Computed values

r²SCAN+SOC predicts that holes in tetragonal In$_4$GeSb$_2$Te [I$\bar{4}$2m, no. 121] (remark: The undoped crystal's own electrons and holes change the coefficient by 10 μV/K or more up to 10¹⁹ per cm³ at 300 K, up to 10¹⁹ at 600 K and up to 10¹⁹ at 900 K, and the second set's often at heavier doping and lower temperature too. Those values, of which some even have their sign reversed, hang on the gap, and on giving electrons and holes the same relaxation time. r2SCAN usually makes a gap too narrow. HSE06 gives these bands a gap of 0.22 eV) has a thermoelectric power at 900 K and a carrier density of 1e+18 cm⁻³ of -57 uV/K, a thermoelectric power at 900 K and a carrier density of 1e+19 cm⁻³ of 84 uV/K, a thermoelectric power at 900 K and a carrier density of 1e+20 cm⁻³ of 198 uV/K and a thermoelectric power at 900 K and a carrier density of 1e+21 cm⁻³ of 88 uV/K.